Calculated properties

| compound | case | method | remark | segregation energy from a substitutional site in bulk Mo (negative if bound) [eV] |
|---|---|---|---|---|
| bcc Mo symmetric tilt Σ9 (114)/[1-10] GB with Pd solute | Mo-site substitution at the loosest site, GB area per solute 0.84 nm² | DFT (r2SCAN) | this method missed its lab check | -1.03 |